DFT results

Within DFT-HSE06, an As dangling bond (backed by two Ga) with added NH2 near the interface of Al2O3 on As-terminated GaAs(001) (0.7 Å into the GaAs from interface 1, the upper As-terminated (001) face of GaAs against Al2O3) (remark: one site in one model; shallow levels aren't counted; a lower structure may be missing; the passivant also bonds to other atoms; a nearby site is lower; a lower state of another sort isn't counted) is found to have a defect charge q stable over the whole GaAs bandgap of 0.00 e. Within HISS, a Ga dangling bond with As_3 back-bonding and an added Cl, near the HfO2-on-GaAs(110) interface (in GaAs, 0.9 Å from interface 2 (lower (110) face of GaAs, against HfO2)) (remark: one site in one model; shallow levels aren't counted; a lower structure may be missing; the passivant also bonds to other atoms) is found to have a defect charge q stable over the whole GaAs bandgap of 0.00 e.